First-principles data

We ran PET-OMat-S (machine-learned potential) on Ta<sub>4</sub>Ru (I4/m) and found that its stiffness matrix element C44 is 70.72 GPa, its isotropic Poisson ratio (VRH) is 0.355, its longitudinal sound speed in the polycrystalline material is 4.410 km s⁻¹, its aggregate shear-wave velocity V<sub>S</sub> is 2.091 km s⁻¹ and its elastic Debye temperature θ<sub>D</sub> is 270.9 K.
We ran SevenNet-l3i5 (machine-learned potential) on La<sub>2</sub>Sc<sub>2</sub>In<sub>2</sub>O (I4/mmm) and found that its stiffness matrix element C44 is 7.55 GPa, its isotropic Poisson ratio (VRH) is 0.387, its longitudinal sound speed in the polycrystalline material is 3.813 km s⁻¹, its aggregate shear-wave velocity V<sub>S</sub> is 1.636 km s⁻¹ and its elastic Debye temperature θ<sub>D</sub> is 188.6 K.
When CrNi<sub>4</sub> (I4/m) is calculated with MACE-MPA-0 (machine-learned potential), the stiffness matrix element C44 is 139.0 GPa, the isotropic Poisson ratio (VRH) is 0.290, the longitudinal sound speed in the polycrystalline material is 6.269 km s⁻¹, the aggregate shear-wave velocity V<sub>S</sub> is 3.410 km s⁻¹ and the elastic Debye temperature θ<sub>D</sub> is 508.0 K.
We ran MACE-MPA-0 (machine-learned potential) on HfTaV<sub>2</sub>O<sub>6</sub> (R3) (remark: not the ground state) and found that its stiffness matrix element C44 is 71.02 GPa, its isotropic Poisson ratio (VRH) is 0.370, its longitudinal sound speed in the polycrystalline material is 5.691 km s⁻¹, its aggregate shear-wave velocity V<sub>S</sub> is 2.587 km s⁻¹ and its elastic Debye temperature θ<sub>D</sub> is 380.1 K.
When CoPd<sub>2</sub>Ni<sub>2</sub> (I4mm) is calculated with EAM (force field), the stiffness matrix element C44 is 82.83 GPa, the isotropic Poisson ratio (VRH) is 0.351, the longitudinal sound speed in the polycrystalline material is 4.764 km s⁻¹, the aggregate shear-wave velocity V<sub>S</sub> is 2.282 km s⁻¹ and the elastic Debye temperature θ<sub>D</sub> is 327.2 K.
When MoFeGaC (P-3m1) is calculated with PET-OMat-S (machine-learned potential), the stiffness matrix element C44 is 97.02 GPa, the isotropic Poisson ratio (VRH) is 0.300, the longitudinal sound speed in the polycrystalline material is 5.814 km s⁻¹, the aggregate shear-wave velocity V<sub>S</sub> is 3.108 km s⁻¹ and the elastic Debye temperature θ<sub>D</sub> is 450.0 K.
When Mn2Nb5 (I4/mmm) is calculated with SevenNet-0 (machine-learned potential), the stiffness matrix element C44 is 26.59 GPa, the isotropic Poisson ratio (VRH) is 0.436, the longitudinal sound speed in the polycrystalline material is 5.093 km s⁻¹, the aggregate shear-wave velocity V<sub>S</sub> is 1.719 km s⁻¹ and the elastic Debye temperature θ<sub>D</sub> is 229.6 K.
We ran SevenNet-l3i5 (machine-learned potential) on SrZrTeO6 (P312) and found that its stiffness matrix element C44 is 32.91 GPa, its isotropic Poisson ratio (VRH) is 0.299, its longitudinal sound speed in the polycrystalline material is 5.306 km s⁻¹, its aggregate shear-wave velocity V<sub>S</sub> is 2.842 km s⁻¹ and its elastic Debye temperature θ<sub>D</sub> is 380.0 K.